Calculations on Zr2SnN [R3m] with r²SCAN yield a resistivity at 300 K of 19.1 μΩ cm. With LDA, we obtain for InScB2N4 [I-42m] a mean electronic relative permittivity of 7.740, a long-wavelength refractive index (mean over directions) of 2.782 and a birefringence (extraordinary less ordinary index) of 0.410. With HSEsol, we obtain for Sc6SiGe2Se3 [C2/m] a volume of 20.1 Å³/atom. Calculations on K2SiCl6 [Fm-3m] with GGA-PBEsol yield a formation energy of -1.59 eV/atom.